Calculated properties

When WO3 (P21/c) is measured, the band gap is 2.68 eV (bulk). When alpha-WO3 in P4/nmm is calculated with DFT (LDA), the theoretical band gap is 0.39 eV.

When Ga2NP in P-4m2 is calculated with hybrid DFT (HSE06), the theoretical smallest direct gap is 0.328 eV.

We ran MACE-MPA-0 (machine-learned potential) on ordered InGa0.5Al0.5O3 in P-6m2 and found that its elastic constant C44 is 99.54 GPa, its Poisson's ratio (Hill average) is 0.300, its longitudinal speed of sound in a polycrystal is 6.702 km/s, its transverse speed of sound in a polycrystal is 3.582 km/s and its elastic Debye temperature is 525.8 K.

We ran DFT (PBEsol) on Na2Co3P2Cl2 in C2/c and found that its density of states within about 0.4 eV of the Fermi level is 0.695 states/eV per atom.

When Bi3SbTe6 in R3m (+2% (0001) biaxial strain, out-of-plane dimension fixed) is calculated with PBE+D3(BJ), the mean distance to the nearest neighbour is 3.110 Å, the shortest distance from Te to its first shell of neighbours is 3.045 Å and the longest distance from Te to its first shell of neighbours is 3.270 Å.

When Ti8CN7 in Cmmm (+3% biaxial strain in the (001) plane) is calculated with GFN1-xTB (tight binding), the energy relative to the unstrained cell is 19.61 meV/atom and the mean in-plane stress, positive in tension is 10.09 GPa.

When ordered Hf0.5Ti0.5RuO4 in P2/m is calculated with DFT (PBEsol), the density of states within about 0.4 eV of the Fermi level is 0.645 states/eV per atom.

Measurements on PbZr0.5Ti0.5O3 (alloy) find a bulk modulus of 76 GPa (ceramic, sample possibly porous). We ran MACE-MPA-0 (machine-learned potential) on ordered PbZr0.5Ti0.5O3 in Pmm2 and found that its bulk modulus is 64 GPa.

In the lab, LiHg (Pm-3m) shows a formation enthalpy of -88 kJ/mol, or -0.456 eV/atom. We ran DFT (PBE) on LiHg in R-3m (remark: doubtful: it includes the strain energy of another functional's geometry) and found that its energy of formation is -0.25 eV/atom.

We ran DFT (PBEsol) on Na3Ag3O2I2 in P-4m2 (under biaxial strain of +1% in the (001) plane) and found that its mean electron mass is 0.23 m_e.

When corundum-type Ga2O3 (under biaxial strain of +3% in the (0001) plane) is calculated with DFT (LDA), the hole mass (harmonic mean over directions) is 1.538 m_e.

When ordered InP0.5As0.5 in Pm is calculated with PET-OMat-S (machine-learned potential), the volume is 28.0 Å³/atom.